Calculated properties

ωB97X-D3(BJ) run on gas-phase abstraction Pt(MeCp)(CH3)3 + O → Pt(cyclo[C(CH2)CHCHCHCH])(CH3)3 + OH finished: reaction entropy change ΔS at 298 K and a pressure of 1 bar = 24.3 J/(mol K), reaction zero-point energy change ΔE_ZPE = -13.4 kJ mol⁻¹
transition-state theory on r2SCAN+rVV10 run on (0001)-oriented β-Si3N4 covered by OH and NH species at respective areal densities of 6.0 and 6.0 per nm², etch step (*N)2(*NH)SiF + HF(g) → (*N)2SiF2···*NH2 (HF adding across the Si-N back bond (to *NH)), simulation cell of 1.50 nm² (remark: this method missed its lab check on barriers; the surface is metastable, as it has a lower form) finished: log10 of the elementary-step rate constant in s⁻¹ from the adsorbed state at T = 25 °C = -9.6, log10 of the elementary-step rate constant in s⁻¹ from the adsorbed state at T = 250 °C = -0.2, log10 of the elementary-step rate constant in s⁻¹ from the adsorbed state at T = 600 °C = 4.8
r2SCAN+rVV10 run on a 3-atom Pd cluster on α-cristobalite SiO2(101) with 2.4 OSiMe3 and 2.4 OH per nm², unreacted with the surface (remark: this method missed its lab check; may include a change of the surface itself; an atom lies within the surface; rests on an intact structure that is metastable against reacting with the surface; the flat form isn't level) finished: energy change on going from the flat-lying to the heaped or upright form = 0.32 eV
G0W0@ωB97X-D3(BJ)//ωB97X-D3(BJ) run on gaseous InEt2(hmds), name: (bis(trimethylsilyl)amido)diethylindium (INCA-1) (remark: not checked against measurements) finished: binding energy of occupied level 8 counted down from the HOMO, degenerate levels counted once = 12.3 eV, binding energy of occupied level 9 counted down from the HOMO, degenerate levels counted once = 12.8 eV, binding energy of occupied level 10 counted down from the HOMO, degenerate levels counted once = 13.3 eV, binding energy of occupied level 11 counted down from the HOMO, degenerate levels counted once = 13.5 eV, binding energy of occupied level 12 counted down from the HOMO, degenerate levels counted once = 13.9 eV, binding energy of occupied level 13 counted down from the HOMO, degenerate levels counted once = 14.2 eV
DD-r2SCAN run on magnesium oxide, Pt(Mg), spin magnetic moments of 0 and 1 μB in charge states +2 and +1, respectively finished: ΔQ (+2/+1) = 1.69 amu^½ Å, maximum displacement of any atom between the q = +2 and q = +1 geometries = 0.24 angstrom
DFT-LDA run on Hf0.5Zr0.5O2:Sn (Pca2₁, Sn on 6.25% of cation sites), (001) thin film, in-plane biaxial strain -2%, one Hf15Zr15Sn2O64 quasirandom supercell, homogeneous ferroelectric switching with the path passing through the tetragonal polymorph (remark: the same calculation in r2SCAN+rVV10 missed its lab check; real films switch at far lower fields) finished: homogeneous-switching coercive field from the path's steepest slope, forward = 14.7 MV/cm, theoretical intrinsic coercivity from the steepest slope of the polarization-reversal path, backward = 15.2 MV/cm
HSE run on gallium phosphide, P(Ga), +1 charge state, S = 1/2, near-C3v symmetry finished: total spin-up minus spin-down population of the Ga atoms = 0.13 electrons, total spin-up minus spin-down population of the P atoms = 0.87 electrons
r²SCAN run on vanadium aluminum carbide [P6_3/mmc], migration of the Cl interstitial, highest saddle for in-plane diffusion in (001), Cl coordinated by 3 V, 3 Al and 1 C finished: lower local-mode energy ħω_⊥ of chlorine transverse to the path (frozen host) = 41 meV, higher vibrational energy ħω of Cl perpendicular to the migration path (host atoms fixed) = 46 meV
r2SCAN+rVV10 run on hydroxylated α-Al2O3(0001) with a bridging OH density of 15.3 nm⁻², band of the bend of OH bonded to two Al (the highest in wavenumber of 3 such; 6 modes per cell) at the reacting site before the step O-H* + HfBr4 → O-HfBr3* + HBr, in-plane cell area of 1.4 nm² (remark: such values missed their lab check in r2SCAN+rVV10) finished: ω_harm (intensity-weighted mean) = 921 cm⁻¹, ω_harm (D in place of H) = 694 cm⁻¹
RPBE//rev-vdW-DF2 run on F/TaSi2(10-12) (adatom, Si-terminated surface, preadsorbed SiCl at 2.6 nm⁻²), in-plane cell area 1.53 nm² (remark: the same calculation in rev-vdW-DF2 missed its lab check on clean surfaces) finished: adsorption energy, with more negative values meaning stronger binding = -4.75 eV, coverage-induced change in adsorption energy from the clean surface (positive if weaker) = -0.04 eV
PBEsol ΔSCF on r2SCAN geometries run on Ru(0001)–amorphous SiO2–Ru(0001) junction with O added at an areal density of 1.1 nm⁻², added Nb atom (bonded to 4 O at 1.80 to 1.98 Å; 2.5 Å into the amorphous SiO2 from the electrode's outer plane) at Nb on Si's site (2.5 Å into the amorphous SiO2 from the electrode's outer plane) in a stack (remark: atoms' shifts narrowly missed their lab check; one small model of the interface; a final state screened by an electron from the metal, up to 1 eV under the poorly screened one; the oxide's binding energies are probably too high) finished: ΔBE (Nb 3d, Fermi-referenced solid minus vacuum-referenced NbF5 gas) = -11.46 eV
LAK on r2SCAN geometries run on a-InGaZnO4 at a low density of 5.24 g/cm³, In atom (neighbours O at 2.13, 2.14, 2.19 and 2.26 Å; nearest metal Zn at 2.84 Å; 2.88 Å from the defect) with the most spin in its sphere at an O vacancy holding one H (charge 0; as H on metal; the missing O was bonded to 2 In and 1 Ga; nearest metals Ga at 2.0 Å, In at 2.3 Å, In at 2.9 Å, Ga at 3.0 Å and In at 3.5 Å) (remark: a learned potential made the glass; it may ionize in a larger cell; this form is never the stable one in HSE06) finished: spin-up minus spin-down s-electron count in the atomic PAW sphere = 0.149 electrons, spin-up minus spin-down p occupancy of the atom's PAW sphere = 0.077 electrons, d spin density integrated over the atom's PAW sphere = 0.005 electrons